DFT results

Crystal  Space group  System  Theory  Remark  Result
BSe  R-3m  +1.6% biaxial strain in the (0001) plane  rev-vdW-DF2  -  energy relative to the unstrained cell 6.633 meV/atom; mean in-plane stress, positive in tension 4.011 GPa
α-AgGaO2  R-3m  -1.5% uniaxial deformation along [1-100]  BLYP+D3(BJ)  -  energy relative to the unstrained cell 1.789 meV/atom; uniaxial stress, positive in tension -3.075 GPa
Pb4SSe2Te  R3m  (11-20) in-plane biaxial strain of +1.5%  vdW-DF-C09  -  energy relative to the unstrained cell 3.946 meV/atom; mean in-plane stress, positive in tension 1.383 GPa
MgGeO3 ilmenite  -  -3% uniaxial deformation along [0001]  CHGNet 0.3.0+D3(BJ) (machine-learned potential)  -  energy relative to the unstrained cell 4.730 meV/atom; uniaxial stress, positive in tension -5.299 GPa
Al3NPAs  P3m1  +2% uniaxial deformation along [1-100], cell otherwise fixed  HSE06 hybrid DFT  -  energy relative to the unstrained cell 3.350 meV/atom; uniaxial stress, positive in tension 2.509 GPa
Mg2Zn3Se4Te  R3m  -3.6% uniaxial deformation along [1-100], cell otherwise fixed  DFT-LDA  -  energy relative to the unstrained cell 9.352 meV/atom; uniaxial stress, positive in tension -3.474 GPa
Zn5SSe4  R3m  (11-20) in-plane biaxial strain of +2.4%  r2SCAN meta-GGA  -  energy relative to the unstrained cell 10.01 meV/atom; mean in-plane stress, positive in tension 2.965 GPa
AlB4N5  I-4  (001) in-plane biaxial strain of +4.5%  PET-MAD-S 1.6 (machine-learned potential)  -  energy relative to the unstrained cell 51.45 meV/atom; mean in-plane stress, positive in tension 25.43 GPa
intermetallic Mo2CrMn3  R-3m  (0001) in-plane biaxial strain of +1%  MACE-MPA-0 (machine-learned potential)  -  energy relative to the unstrained cell 2.651 meV/atom; mean in-plane stress, positive in tension 3.227 GPa
C  Fd-3m  -1.5% uniaxial deformation along [110], cell otherwise fixed  DFT (PBEsol)  -  energy relative to the unstrained cell 5.806 meV/atom; uniaxial stress, positive in tension -18.65 GPa
Ge8SiC  Imm2  (001) in-plane biaxial strain of -3.6%, no out-of-plane cell relaxation  HSE06 hybrid DFT  -  energy relative to the unstrained cell 36.46 meV/atom; mean in-plane stress, positive in tension -8.727 GPa
trigonal AgC2N3  -  applied [0001]–[11-20] shear of +2.25%  DFT (PBEsol)  -  energy relative to the unstrained cell 0.049 meV/atom; shear stress 0.031 GPa
La4Ti3O12  R-3  +2.4% biaxial strain in the (11-20) plane, other dimensions held  PET-OMat-S (machine-learned potential)  -  energy relative to the unstrained cell 13.83 meV/atom; mean in-plane stress, positive in tension 6.788 GPa
beta-Ga2O3  C2/m  -2.4% uniaxial strain along [100], other dimensions held  r2SCAN meta-GGA  -  energy relative to the unstrained cell 4.877 meV/atom; uniaxial stress, positive in tension -5.926 GPa
strontium cobalt fluoride SrCoF6  R-3m  +2.25% uniaxial deformation along [1-100], cell otherwise fixed  DFT (PBEsol)  doubtful  energy relative to the unstrained cell 1.481 meV/atom; uniaxial stress, positive in tension 1.487 GPa
LiO  P42/mnm  -0.8% uniaxial strain along [100]  AM05  -  energy relative to the unstrained cell -0.053 meV/atom; uniaxial stress, positive in tension 0.203 GPa